According to DFT-r2SCAN, a (010)-oriented eta-AuSn₄ surface (Ccce) (17.6 Å thick) (remark: doubtful) has a density of states within about 0.2 eV of the Fermi energy of 0.488 states/eV per atom.
At the DFT-PBEsol level, the neutral v_C defect in C1 N2 Nb2 W1 (P6̄m2) (24-atom simulation cell) shows a density of states within about 0.4 eV of the Fermi energy of 0.388 states/eV per atom.
According to r2SCAN+SOC, Au1 La1 Si1 Zn2 (Imm2) (remark: doubtful: it includes the strain energy of another functional's geometry) has a ΔEf of -0.61 eV atom⁻¹.
According to DFT-r2SCAN, a (100)-oriented Fe1 Ge2 Nb1 surface (P4/nmm) (3.6 Å thick) has a magnetic moment of 0.49 μB per atom.
At the optB86b-vdW level, PtAuGa2 (Pmc21) (remark: doubtful: it includes the strain energy of another functional's geometry) shows a ΔEf of -0.44 eV atom⁻¹.
At the DFT-r2SCAN level, the (110) surface of Ir4CoAl5 (P4/mmm) (8.4 Å film) shows a density of states within about 0.2 eV of the Fermi energy of 0.395 states/eV per atom and a spin polarization around the Fermi energy of -12.51 %.
At the r2SCAN+SOC level, the Cl_C defect in C1 N4 Nb8 (P4/mmm) (on 1 of 4 sublattice sites) shows a density of states within about 0.4 eV of the Fermi energy of 0.567 states/eV per atom.
At the HSE12s level, the (010) surface of Ti3Ru (Cmcm) (13.3 Å film) (remark: doubtful: it includes the strain energy of another functional's geometry) shows an E_surf of 2.11 J/m^2.
According to DFT-PBEsol, Si substituting for N (next to 4 In and 2 Sc) in YSc2In3N6 (Pmmm) (1 in 24) has a total magnetization of the cell of 0.926 μB and a largest atomic spin magnetic moment of 0.282 μB.
According to DFT-r2SCAN, a thin film exposing the (110) face of Al2 Bi1 Sb1 (with a thickness of about 9 Å) has an IP of 4.79 eV.
At the DFT-HSE06 level, a thin film exposing the (110) face of Al1 Co2 Si1 (ca. 8 Å thick, in the ordered crystal's own setting, outermost Al sites occupied by Zn) shows a density of states within about 0.2 eV of the Fermi energy of 0.244 states/eV per atom, a spin polarization around the Fermi energy of 3.21 % and a largest atomic spin magnetic moment of 1.456 μB.
According to DFT-HSE06, a (110)-oriented C3 N2 Zr6 surface (C2/m) (14.1 Å thick) (remark: doubtful: it includes the strain energy of another functional's geometry) has an E_surf of 2.61 J/m^2.
At the SevenNet-0 (machine-learned potential) level, the neutral v_Cu defect in Cu1 Si1 Y1 (P4/nmm) (24-atom host supercell, chemical potentials taken from the elemental phases) shows an energy of formation of 0.98 eV.
At the DFT-PBEsol level, the Ti_Sc defect in In3 Sc1 Zr2 (Cmmm) (on 1 of 6 sublattice sites) shows a density of states within about 0.4 eV of the Fermi energy of 0.796 states/eV per atom, a spin polarization around the Fermi energy of -0.25 % and a largest atomic spin magnetic moment of 0.069 μB.
At the DFT-r2SCAN level, the Ni_Al defect in Al1 Ba1 Pd1 Sr1 (R3m) (on 1 of 7 sublattice sites) shows a cell length a of 4.428 Å, a lattice parameter c of 25.68 Å, an average nearest-neighbor distance at the 3-coordinate dopant site of 2.593 Å and a volume change per atom of -1.674 %.
According to HSE12, Ag1 Co6 Cu1 (Pmm2) has a computed energy gap of 0.00 eV.